First-principles data

When Cu₂Sn [P4/nmm, no. 129] is calculated with r2SCAN+rVV10, the ρ_calc is 8.80 g/cm3, the energy relative to competing phases is 28 meV per atom, the crystal binding energy relative to isolated atoms is 3.89 eV/atom and the density of states at the Fermi energy is 0.31 per eV per atom.